Computed values

non-crystalline In–Ga–Zn oxide with [In]:[Ga]:[Zn] = 2:1:3, Zn atom (bonded to 5 O at 1.95 to 2.31 Å), melt-quench model no. 6, without defects by DFT (r2SCAN) (remark: such values missed their lab check; a learned potential made the glass) -> C_Q (e²qQ/h) of ⁶⁷Zn 25.5 MHz, electric-field-gradient (EFG) asymmetry η 0.74
non-crystalline In–Ga–Zn oxide with [In]:[Ga]:[Zn] = 1:1:2, Zn atom (bonded to 4 O; 3.20 Å from the defect) at an O vacancy (charge +2; the missing O was bonded to 1 In, 1 Ga and 1 Zn; nearest metals In at 2.2 Å, Ga at 2.3 Å, Zn at 2.4 Å, Zn at 3.2 Å and Zn at 3.3 Å) by LAK on r2SCAN geometries (remark: such values missed their lab check; a learned potential made the glass; the sign means little, as η is near 1) -> C_Q (e²qQ/h) of ⁶⁷Zn 31.9 MHz
amorphous Ga-Zn-O with Ga:Zn = 1:2, Zn atom (bonded to 4 O; 3.24 Å from the defect) at an O vacancy with one H 4.0 Å away (charge -1; as H on metal; the missing O was bonded to 1 Ga and 2 Zn; the metals nearest to the vacant site are Zn at 1.4 Å, Zn at 1.7 Å, Ga at 2.1 Å, Ga at 3.1 Å and Zn at 3.2 Å) by HSE06 on r2SCAN geometries (remark: such values missed their lab check; a learned potential made the glass; metals trap two of the electrons, and in HSE06 such forms are almost never as stable as charge +1) -> C_Q (e²qQ/h) of ⁶⁷Zn -22.3 MHz
amorphous InGaZnO4, Zn atom (bonded to 5 O; to 4 O without the defect; 3.71 Å from the defect) at an O vacancy with one H 2.3 Å away (charge -1; as H on metal; the missing O was bonded to 1 In and 2 Ga; the metals nearest to the vacant site are Ga at 1.5 Å, Zn at 1.6 Å, Zn at 2.3 Å, Ga at 2.5 Å and Ga at 3.0 Å) by LAK on r2SCAN geometries (remark: such values missed their lab check; a learned potential made the glass; metals trap two of the electrons, and in HSE06 such forms are almost never as stable as charge +1) -> C_Q (e²qQ/h) of ⁶⁷Zn 21.3 MHz
amorphous In-Zn-O with In:Zn = 1:2, Zn atom (bonded to 4 O; to 3 O without the defect; 3.42 Å from the defect) at an O vacancy holding one H (charge +1; as H on metal; the missing O was bonded to 1 In and 3 Zn; nearest metals Zn at 1.9 Å, Zn at 2.0 Å, In at 2.3 Å, Zn at 2.6 Å and Zn at 3.4 Å) by HSE06 on r2SCAN geometries (remark: such values missed their lab check; a learned potential made the glass) -> C_Q (e²qQ/h) of ⁶⁷Zn 25.7 MHz
amorphous In-Ga-Zn oxide (In:Ga:Zn = 5:1:6), Zn atom (bonded to 4 O; 4.00 Å from the defect) at an O vacancy (charge 0; the missing O was bonded to 4 Zn; nearest metals Zn at 1.5 Å, Zn at 1.6 Å, Zn at 1.7 Å, Zn at 2.9 Å and Zn at 3.2 Å) by HSE06 on r2SCAN geometries (remark: such values missed their lab check; a learned potential made the glass; the sign means little, as η is near 1) -> C_Q (e²qQ/h) of ⁶⁷Zn -22.3 MHz
amorphous Ga-Zn oxide (Ga:Zn = 5:1), Zn atom (bonded to 4 O; 2.42 Å from the defect) at an O vacancy holding one H (charge +1; as H on metal; the missing O was bonded to 2 Ga and 1 Zn; nearest metals Ga at 1.8 Å, Ga at 2.2 Å, Zn at 2.4 Å, Ga at 2.9 Å and Ga at 3.1 Å) by DFT (r2SCAN) (remark: such values missed their lab check; a learned potential made the glass) -> C_Q (e²qQ/h) of ⁶⁷Zn 39.6 MHz, electric-field-gradient (EFG) asymmetry η 0.30
amorphous In-Ga-Zn oxide (In:Ga:Zn = 2:1:1), Zn atom (bonded to 4 O; 3.92 Å from the defect) at interstitial H (charge -1; as H on metal; nearest metals In at 1.8 Å, Ga at 1.9 Å, Ga at 2.7 Å, Ga at 3.2 Å and In at 3.2 Å) by DFT (r2SCAN) (remark: such values missed their lab check; a learned potential made the glass; the structure isn't a minimum in HSE06; usually not the lowest form at this charge; includes a lasting rearrangement of the glass) -> C_Q (e²qQ/h) of ⁶⁷Zn -22.0 MHz, electric-field-gradient (EFG) asymmetry η 0.87
amorphous In-Zn-O with In:Zn = 1:5, Zn atom (bonded to 4 O; 3.30 Å from the defect) at interstitial H (charge -1; as H on metal; nearest metals Zn at 1.6 Å, Zn at 1.9 Å, Zn at 2.1 Å, Zn at 3.0 Å and Zn at 3.1 Å) by DFT (r2SCAN) (remark: such values missed their lab check; a learned potential made the glass; usually not the lowest form at this charge) -> C_Q (e²qQ/h) of ⁶⁷Zn -21.5 MHz, electric-field-gradient (EFG) asymmetry η 0.42
amorphous In-Ga-Zn oxide (In:Ga:Zn = 1:1:4), Zn atom (bonded to 4 O at 1.91 to 2.07 Å), defect-free, quenched sample 6 by DFT (r2SCAN) (remark: such values missed their lab check; a learned potential made the glass) -> C_Q (e²qQ/h) of ⁶⁷Zn 21.3 MHz, electric-field-gradient (EFG) asymmetry η 0.42
non-crystalline In–Ga–Zn oxide with [In]:[Ga]:[Zn] = 1:2:1, Zn atom (bonded to 5 O; 2.47 Å from the defect) at interstitial H (charge -1; as a hydroxyl; nearest metals Ga at 2.2 Å, Zn at 2.4 Å, Zn at 2.5 Å, Ga at 2.5 Å and Zn at 2.6 Å) by LAK on r2SCAN geometries (remark: such values missed their lab check; a learned potential made the glass; metals trap two of the electrons, and in HSE06 such forms are almost never as stable as charge +1; includes a lasting rearrangement of the glass) -> C_Q (e²qQ/h) of ⁶⁷Zn 22.6 MHz
amorphous In-Ga-Zn oxide (In:Ga:Zn = 10:1:1), Zn atom (bonded to 4 O; 3.25 Å from the defect) at an O vacancy with one H 3.3 Å away (charge -1; as H on metal; the missing O was bonded to 2 Ga and 1 Zn; the metals nearest to the vacant site are Ga at 1.6 Å, In at 2.0 Å, Ga at 2.2 Å, Zn at 3.3 Å and In at 3.7 Å) by LAK on r2SCAN geometries (remark: such values missed their lab check; a learned potential made the glass; it may ionize in a larger cell; metals trap two of the electrons, and in HSE06 such forms are almost never as stable as charge +1; includes a lasting rearrangement of the glass) -> C_Q (e²qQ/h) of ⁶⁷Zn -15.8 MHz
non-crystalline In–Ga–Zn oxide with [In]:[Ga]:[Zn] = 1:4:1, Zn atom (bonded to 4 O; 3.83 Å from the defect) at an O vacancy (charge 0; the missing O was bonded to 3 Ga and 1 Zn; nearest metals Ga at 1.4 Å, Ga at 1.8 Å, Ga at 2.4 Å, Zn at 2.5 Å and Ga at 3.7 Å) by DFT (r2SCAN) (remark: such values missed their lab check; a learned potential made the glass) -> C_Q (e²qQ/h) of ⁶⁷Zn -29.4 MHz, electric-field-gradient (EFG) asymmetry η 0.63
non-crystalline In–Ga–Zn oxide with [In]:[Ga]:[Zn] = 3:1:1, Zn atom (with a share of the trapped electrons; neighbours O at 2.07, 2.14, 2.19 and 2.27 Å; nearest metal Zn at 2.73 Å; 1.46 Å from the defect) at an O vacancy (charge 0; the missing O was bonded to 2 In and 2 Zn; nearest metals Zn at 1.4 Å, Zn at 1.5 Å, In at 2.4 Å, In at 2.6 Å and Zn at 3.6 Å) by DFT (r2SCAN) (remark: such values missed their lab check; a learned potential made the glass; the sign means little, as η is near 1) -> C_Q (e²qQ/h) of ⁶⁷Zn -9.1 MHz, electric-field-gradient (EFG) asymmetry η 0.90
amorphous In-Ga-Zn oxide (In:Ga:Zn = 1:3:6), Zn atom (bonded to 4 O; 3.70 Å from the defect) at interstitial H (charge -1; as H on metal; nearest metals Zn at 1.6 Å, Zn at 1.7 Å, Zn at 2.8 Å, Zn at 2.8 Å and Ga at 2.9 Å) by LAK on r2SCAN geometries (remark: such values missed their lab check; a learned potential made the glass; usually not the lowest form at this charge; includes a lasting rearrangement of the glass) -> C_Q (e²qQ/h) of ⁶⁷Zn -14.3 MHz
amorphous Ga-Zn-O with Ga:Zn = 1:1, Zn atom (bonded to 4 O; 3.02 Å from the defect) at an O vacancy holding one H (charge -1; as H on metal; the missing O was bonded to 2 Ga and 1 Zn; nearest metals Ga at 1.4 Å, Ga at 2.0 Å, Zn at 2.0 Å, Ga at 3.3 Å and Ga at 3.5 Å) by HSE06 on r2SCAN geometries (remark: such values missed their lab check; a learned potential made the glass; metals trap two of the electrons; includes a lasting rearrangement of the glass) -> C_Q (e²qQ/h) of ⁶⁷Zn -11.4 MHz